DFT (PBEsol) run on InGaAlSb3 (space group Imm2) finished: mean atomic volume = 31 Å³ per atom
PET-OMat-S (machine-learned potential) run on InAl5Sb6 (space group P31m, No. 157), (0001) in-plane biaxial strain of -2% finished: mean atomic volume = 30 Å³ per atom
DFT (PBE) run on Ni3Ru3P4 (space group Pmm2, No. 25), uniaxial [001] strain of -1.6% finished: net magnetic moment μ = 0.1 μB per atom
r2SCAN meta-GGA run on Rh3MnB2C2 (space group P-6m2, No. 187), uniaxial strain ∥ [0001]: +2.4%, transverse dimensions constant finished: electronic DOS in a window of about ±0.2 eV centered on the Fermi energy = 0.279 states/eV per atom